First-principles data

We ran r2SCAN+rVV10 on KNbPdTe3 in #11 and found that its density of states at the Fermi level with spin-orbit coupling is 0.11 per eV per atom.
We ran r2SCAN+rVV10 on SrIn2NpCl8 in #10 and found that its density of states at the Fermi level with spin-orbit coupling is 0.36 per eV per atom.
When BaPdSn3 in #107 is calculated with DFT (r2SCAN), the density of states at the Fermi level with spin-orbit coupling is 0.34 per eV per atom.
We ran DFT (r2SCAN) on FeCr2Te4 in C2/m and found that its density of states at the Fermi level with spin-orbit coupling is 0.34 per eV per atom.